{"compound": "(110)-oriented MoN3Y surface", "space_group": "P21/m", "system": "d_slab = 8.9 Å", "method": "HSE06", "calculated smallest direct gap [eV]": 2.463}
{"compound": "CeIr2Sn2", "space_group": "P4/nmm", "method": "SOGGA", "density of states within about 0.2 eV of the Fermi level [states/eV per atom]": 1.471, "spin polarisation near the Fermi level [%]": 57.58, "largest spin moment on one atom [μB]": 0.608}
{"compound": "AlN", "space_group": "R3m", "method": "DD-RSH-CAM", "calculated widest gap near the Fermi level [eV]": 6.154, "calculated gap between filled and empty levels [eV]": 6.154, "experiment": "AlN (wurtzite, P63mc): band gap = 6.2 eV (298 K)"}
{"compound": "S4Sc6Te", "space_group": "C2/m", "method": "r²SCAN+SOC", "density of states within about 0.4 eV of the Fermi level [states/eV per atom]": 0.571}
{"compound": "AgF6Na2Tl", "space_group": "R3", "system": "indium-on-thallium substitution, 1/4 substitution", "method": "LDA", "substitution energy [eV]": -2.9}
{"compound": "AgLaMg", "space_group": "P31m", "system": "platinum-on-silver substitution (next to 3 La and 6 Mg), 1/9 substitution", "method": "r2SCAN", "density of states within about 0.4 eV of the Fermi level [states/eV per atom]": 0.903}
{"compound": "Si2Ta", "space_group": "P3212", "system": "palladium-on-silicon substitution, 1/18 substitution", "method": "PBEsol", "substitution energy [eV]": 0.9}
{"compound": "CHf2InTi", "space_group": "P4/mmm", "system": "neutral titanium on the indium site, 30 atoms per supercell", "method": "mTASK", "density of states within about 0.4 eV of the Fermi level [states/eV per atom]": 0.566}
{"compound": "(110)-oriented MoNbV2 surface", "space_group": "P4/mmm", "system": "d_slab = 8.7 Å", "method": "PBEsol", "surface energy [J/m²]": 2.6}
{"compound": "(100)-oriented Pt2Rh5 surface", "space_group": "I4/mmm", "system": "d_slab = 4.0 Å", "method": "PET-OMat-S (machine-learned potential)", "surface energy [J/m²]": 2.2}
{"compound": "VH4O2I2", "space_group": "C2/m", "method": "MS-B86bl", "volume [Å³ per atom]": 20}
{"compound": "(11-20)-oriented Al4As4InSb surface", "space_group": "R3m", "system": "d_slab = 4.1 Å", "method": "PBEsol", "calculated band gap [eV]": 1.7}
{"compound": "CaCdMg2Te4", "space_group": "I4/mmm", "method": "LDA", "bulk modulus [GPa]": 55}
{"compound": "C2CaRu2", "space_group": "I4/mmm", "system": "neutral calcium-site vacancy, supercell size: 25 atoms, reference: pure elements", "method": "r²SCAN+D3(BJ)", "formation energy [eV]": 3.1}
{"compound": "SrZnBiH", "space_group": "P3m1", "system": "(11-20) surface, 13.5 Å film", "method": "PET-OMat-S (machine-learned potential)", "surface energy [J/m²]": 0.4}
{"compound": "Rb2PdO2", "space_group": "Cmc21", "system": "Ba substituting for Rb (4-fold site), 1 in 12", "method": "PBEsol", "net spin moment of the cell [μB]": 1, "largest spin moment on one atom [μB]": 0.235}